First-principles data

formula & space group & theory & result \\
\hline
TiCu2Au2 & C2/m, monoclinic & DFT (r2SCAN) & plasma energy 3.27 eV; rms Fermi velocity ⟨v_F²⟩^(1/2) 3.60 ×10⁵ m/s; ρλ 18.9 ×10⁻¹⁶ Ω m²; min. plasma freq. 2.73 eV; maximum plasma energy ħω_p 3.68 eV; ρ_0λ along the best axis 14.8 ×10⁻¹⁶ Ω m² \\
Ba6H8S & R-3, rhombohedral & DFT (r2SCAN) & plasma energy 0.87 eV; rms Fermi velocity ⟨v_F²⟩^(1/2) 2.66 ×10⁵ m/s; ρλ 184 ×10⁻¹⁶ Ω m²; min. plasma freq. 0.23 eV; maximum plasma energy ħω_p 1.06 eV; ρ_0λ along the best axis 128 ×10⁻¹⁶ Ω m² \\
NbFe2Pd6 & C2/m, monoclinic & DFT (r2SCAN) & plasma energy 4.10 eV; rms Fermi velocity ⟨v_F²⟩^(1/2) 3.82 ×10⁵ m/s; ρλ 12.4 ×10⁻¹⁶ Ω m²; min. plasma freq. 3.46 eV; maximum plasma energy ħω_p 4.71 eV; ρ_0λ along the best axis 10.3 ×10⁻¹⁶ Ω m² \\
Y2NiZn & Amm2 & DFT (r2SCAN) & plasma energy 3.37 eV; rms Fermi velocity ⟨v_F²⟩^(1/2) 3.33 ×10⁵ m/s; ρλ 15.5 ×10⁻¹⁶ Ω m²; min. plasma freq. 2.89 eV; maximum plasma energy ħω_p 3.91 eV; ρ_0λ along the best axis 11.9 ×10⁻¹⁶ Ω m² \\
WMoGe4 & P4/mmm, tetragonal & DFT (r2SCAN) & plasma energy 2.46 eV; rms Fermi velocity ⟨v_F²⟩^(1/2) 4.85 ×10⁵ m/s; ρλ 44.9 ×10⁻¹⁶ Ω m²; min. plasma freq. 2.25 eV; maximum plasma energy ħω_p 2.82 eV; ρ_0λ along the best axis 35.2 ×10⁻¹⁶ Ω m² \\
SrAu4Sn & C2/m, monoclinic & DFT (r2SCAN) & plasma energy 3.76 eV; rms Fermi velocity ⟨v_F²⟩^(1/2) 5.71 ×10⁵ m/s; ρλ 21.2 ×10⁻¹⁶ Ω m²; min. plasma freq. 3.69 eV; maximum plasma energy ħω_p 3.83 eV; ρ_0λ along the best axis 20.4 ×10⁻¹⁶ Ω m² \\
LuCo6Ge6 & P6/mmm, hexagonal & DFT (r2SCAN) & plasma energy 2.31 eV; rms Fermi velocity ⟨v_F²⟩^(1/2) 3.42 ×10⁵ m/s; ρλ 33.8 ×10⁻¹⁶ Ω m²; min. plasma freq. 1.74 eV; maximum plasma energy ħω_p 3.16 eV; ρ_0λ along the best axis 18.9 ×10⁻¹⁶ Ω m² \\
TaV3Mn4 & Pmmm, orthorhombic & DFT (r2SCAN) & plasma energy 4.55 eV; rms Fermi velocity ⟨v_F²⟩^(1/2) 4.33 ×10⁵ m/s; ρλ 11.2 ×10⁻¹⁶ Ω m²; min. plasma freq. 4.23 eV; maximum plasma energy ħω_p 4.81 eV; ρ_0λ along the best axis 10.5 ×10⁻¹⁶ Ω m² \\
TaFe2B & Cmcm, orthorhombic & DFT (r2SCAN) & plasma energy 1.95 eV; rms Fermi velocity ⟨v_F²⟩^(1/2) 1.72 ×10⁵ m/s; ρλ 25.2 ×10⁻¹⁶ Ω m²; min. plasma freq. 1.13 eV; maximum plasma energy ħω_p 2.27 eV; ρ_0λ along the best axis 19.0 ×10⁻¹⁶ Ω m² \\
La2CuAg & Pmn21 & DFT (r2SCAN) & plasma energy 2.27 eV; rms Fermi velocity ⟨v_F²⟩^(1/2) 3.28 ×10⁵ m/s; ρλ 34.7 ×10⁻¹⁶ Ω m²; min. plasma freq. 1.85 eV; maximum plasma energy ħω_p 2.74 eV; ρ_0λ along the best axis 26.3 ×10⁻¹⁶ Ω m² \\
Ca6SbO8 & Fm-3m, cubic & DFT (r2SCAN) & plasma energy 1.87 eV; rms Fermi velocity ⟨v_F²⟩^(1/2) 3.42 ×10⁵ m/s; ρλ 49.9 ×10⁻¹⁶ Ω m² \\
MgMnRh2 & P4/mmm, tetragonal & DFT (r2SCAN) & plasma energy 3.74 eV; rms Fermi velocity ⟨v_F²⟩^(1/2) 3.74 ×10⁵ m/s; ρλ 14.5 ×10⁻¹⁶ Ω m²; min. plasma freq. 3.73 eV; maximum plasma energy ħω_p 3.77 eV; ρ_0λ along the best axis 14.3 ×10⁻¹⁶ Ω m² \\